DFT results

a film of Ba on 6H-SiC(0001) was studied in r²SCAN, where its γ_int equals 1.37 J m⁻². Within r²SCAN, a film of GdSi2 on Ge(111) is found to have a γ_int of -0.24 J m⁻².